Simulation summary

## AgBiBr3Cl3Fr2 (Fmm2)
GAM results
remark: doubtful: it includes the strain energy of another functional's geometry
enthalpy of mixing ΔH_mix from the Fm-3m end members Fr2AgBiCl6 and Fr2AgBiBr6: 5.139 meV/atom